Calculated properties

| Formula | Space group | Case | Method | Remark | Result |
|---|---|---|---|---|---|
| orthorhombic FeNiF₄ | Cmmm | - | PET-OMat-S (machine-learned potential) | - | bulk modulus 100 GPa |
| GeSi3 | P-4m2 | neutral Ge vacancy, 64-atom cell | mBJ | doubtful | net spin moment of the cell 0.000 μB |
| ilmenite nickel titanate | - | Cr on the Ni site, sublattice concentration 1/8 | PBEsol | not the ground state; doubtful | largest spin moment on one atom 2.286 μB |
| C15 NbCr2 | Fd-3m | neutral Nb vacancy, 24-atom cell | PBEsol | - | mean outward shift of the defect site's first shell of neighbours -0.038 Å; largest shift of a host atom 0.082 Å |
| tetragonal PdAs₂ (palladium diarsenide) | I4/mmm | - | r2SCAN+rVV10 | - | density of states within about 0.2 eV of the Fermi level 0.397 states/eV per atom; mean Fermi velocity 8.136 10⁵ m/s |
| CaZn2Sb2 | P-3m1 | neutral Zn vacancy, 30-atom cell, from the pure elements | PBEsol | - | formation energy 0.91 eV |
| WC-type NbN | P-6m2 | (11-20) surface, 5.9 Å film | rVV10 | - | density of states within about 0.2 eV of the Fermi level 0.626 states/eV per atom |
| rhombohedral ordered GaP₀.₆As₀.₄ | R3m | - | PBE | - | formation energy -0.39 eV/atom |
| Bi2Se2Te | - | sheet | PBE0@PBE | - | calculated band gap 2.22 eV |
| trigonal InGa₃Al₂N₆ | P3m1 | neutral N interstitial, supercell of 36 atoms | r2SCAN | - | net spin moment of the cell 1 μB; largest spin moment on one atom 0.460 μB |
| trigonal Si₃CGe₂ | P3m1 | Ga on the Si site (next to 3 C and 1 Ge), +2.25% biaxial strain in the (0001) plane (indexed on the ordered cell), 16.7% Ga doping | GFN1-xTB (tight binding) | - | density of states within about 0.4 eV of the Fermi level 0.228 states/eV per atom |
| NbW | Cmmm | - | WC | - | volume 16.6 Å³/atom |
| trigonal ordered Mg₀.₅Cd₀.₂₅Zn₀.₂₅O | P3m1 | (112̄0) surface, 5.1 Å thick film | PBEsol+D3 | - | ionization potential 5.23 eV |
| stishovite (silica) | - | (001) surface, 6.7 Å thick film | PBEsol | - | mean distance to the nearest neighbour 1.715 Å; distance between the film's outermost nuclei 5.635 Å; shortest distance between two atoms 1.669 Å |
| orthorhombic CoNi₄Al₅ | Cmmm | - | SCAN | - | magnetic moment 0.09 μB/atom |
| L12 Ni₃Fe | - | neutral Ni vacancy, supercell of 32 atoms | PBE | - | mean outward shift of the defect site's first shell of neighbours -0.028 Å; largest shift of a host atom 0.062 Å |